{"formula": "C15 ZrW₂(111) deposited on rhombohedral InSe(0001)", "xc": "r2SCAN+rVV10", "shortest distance across [Å]": 2.44, "interface dipole [eV]": -1.61}